rev-vdW-DF2 gives an antimony-on-phosphorus substitution (Sb_P) (next to 3 B) in Al₂B₃P₄As (space group R3m) (on 1 of 16 sublattice sites) a calculated widest gap in the density of states around EF of 0.552 eV and a calculated occupied-unoccupied gap of 0.552 eV.

r²SCAN predicts that a neutral germanium-site vacancy (V_Ge) (next to 3 Ge and 1 Si) in Ge₃Si₂C (space group P3m1) (24 atoms per supercell) (remark: doubtful) has a DOS near EF (about ±0.4 eV) of 0.239 states/eV per atom.